PBEsol gives ordered BeZnTe₁.₅S₀.₅ (No. 8) an orientationally averaged electronic relative permittivity εr,∞ of 7.869 and a n∞ (orientational average) of 2.805.

PBEsol+U predicts that the (100) surface plane of rutile VO₂ (No. 136) (t_film = 4.5 Å) has a magnetization M of 0.33 μB per atom.